Calculated properties

We ran r2SCAN ΔSCF on r2SCAN+rVV10 geometries on an O atom (in C7H12HfNO; bonded to H and Hf, and to Hf of the surface) of the adsorbed product of the step O-Hf(C5H5)(NMe2)2* + H2O → O-Hf(C5H5)(NMe2)(OH)* + HNMe2 (earlier: HfCp(NMe2)3 binds at O-H and loses NMe2 as HNMe2) on hydroxyl-covered monoclinic HfO2(001) with a bridging OH density of 7.6 × 10¹⁴ cm⁻² (θ = 0.95 nm⁻²) (remark: its lab check passed, but had no case like this; the product may have lower forms) and found that its O 1s binding energy (referenced to the vacuum level of the adsorbate-free surface, calibrated to one measured line) is 536.83 eV, its ΔBE(O 1s) vs. the substrate peak is 1.53 eV, its ΔBE_initial(O 1s) vs. substrate peak is 0.54 eV and its screening component of the substrate-referenced oxygen 1s binding-energy shift is 0.99 eV.
We ran r2SCAN ΔSCF on r2SCAN+rVV10 geometries on a surface O atom (bonded to Si, and to Ge of the adsorbate; 0.1 Å above the adsorbate-free surface's top heavy atom) beside the adsorbed product of the step O-Ge(OEt)3* + Sb(SiMe3)3 → O-Ge(OEt)2(Sb(SiMe3)2)* + SiMe3(OEt) (earlier: Ge(OEt)4 binds at O-H and loses OEt as EtOH) on α-cristobalite SiO2(101) with 4.9 Q³ silanols/nm² (θ = 0.61 nm⁻²) (remark: its lab check passed, but had no case like this; the product may have lower forms; less sure, as electrons probably drifted into a level that the hole pulls down) and found that its O 1s binding energy (referenced to the vacuum level of the adsorbate-free surface, calibrated to one measured line) is 537.22 eV, its ΔBE(O 1s) vs. the substrate peak is -0.76 eV and its screening component of the substrate-referenced oxygen 1s binding-energy shift is -0.71 eV.